## diamond cubic Si (Fd-3m), interstitial H, charge 0, spin 1/2, about D3d symmetry, nucleus: Si with 4 Si at 2.35 to 2.36 Å, 4.46 Å from the atom with the most spin, mean of 6 alike
PBEsol on HSE06 geometries results
remark: this charge is never the stable one; probably depends on the cell's size; the isotropic part lacks core polarization
Si-29 contact hyperfine constant: -11.4 MHz
²⁹Si anisotropic HFCC A_aniso (A∥ = A_iso + 2A_aniso): -0.23 MHz

## β-trisilicon tetranitride, titanium on the silicon site paired with a hydrogen interstitial, charge 0, spin 1/2, about Cs symmetry, nucleus: Si with 4 N at 1.69 to 1.76 Å, 2.96 Å from the atom with the most spin, mean of 2 alike
DD-PBE0 on HSE06 geometries results
remark: the isotropic part lacks core polarization
Si-29 contact hyperfine constant: -4.78 MHz
²⁹Si anisotropic HFCC A_aniso (A∥ = A_iso + 2A_aniso): 0.38 MHz

## α-quartz SiO2 (P3221), C on O's site next to P on Si's site, charge 0, spin 1/2, about C1 symmetry, nucleus: Si with 3 O at 1.62 to 1.63 Å and 1 C at 1.77 Å, 1.77 Å from the atom with the most spin
r2SCAN on HSE06 geometries results
remark: the isotropic part lacks core polarization
Si-29 contact hyperfine constant: 50.6 MHz
²⁹Si anisotropic HFCC A_aniso (A∥ = A_iso + 2A_aniso): -2.18 MHz

## 4H-carborundum, oxygen on the carbon site paired with a vacancy on the carbon sublattice, 4H polytype, charge +1, spin 1/2, on the hexagonal site of C and the quasi-cubic site of C, about Cs symmetry, nucleus: Si with 4 C at 1.88 to 1.93 Å, 3.12 Å from the atom with the most spin, mean of 2 alike
HSE06 hybrid DFT results
remark: rough, as it's sensitive to the k-mesh; the isotropic part lacks core polarization
Si-29 contact hyperfine constant: -6.51 MHz
²⁹Si anisotropic HFCC A_aniso (A∥ = A_iso + 2A_aniso): -1.03 MHz